Calculated properties

[r2SCAN+rVV10] GaN(10-10) facet whose top Ga atoms each carry one NH2 and whose top N atoms each carry one H, etch step *Ga + *NH2 + HCl(g) → *Ga-Cl + NH3(g) (HCl turning NH2 into NH3; once the site has reacted with 1 HCl), 0.99 nm² cell (remark: includes the relief of any strain from the step before; other bonds change too): new Ga-Cl bond length in the product = 2.34 angstrom